cinnabar-type mercury selenide (at the lattice parameters of HgS) was studied in r2SCAN meta-GGA, where its hole mass (harmonic mean over directions) equals 0.603 m_e. Measurements on unstrained HgSe (zinc blende, F-43m) find a hole mass of 0.78 m_e.
Within r2SCAN meta-GGA, Sc2AlGa3As6 [Cm] (at 1.5 GPa) is found to have a density of states within about 0.4 eV of the Fermi level of 0.290 states/eV per atom.
In₂GaSbAs₂ [Imm2] was studied in WC (remark: doubtful), where its shear modulus (Hill average) equals 26.77 GPa, its Young's modulus (Hill average) equals 68.90 GPa, its Poisson's ratio (Hill average) equals 0.287, its Vickers hardness (empirical estimate) equals 4.042 GPa, its longitudinal speed of sound in a polycrystal equals 4.044 km/s and its transverse speed of sound in a polycrystal equals 2.211 km/s.
Pb2ScTaS6 [C2/m] (+0.5% uniaxial strain along [100]) was studied in DFT (PBE), where its volume equals 23.2 Å³ per atom.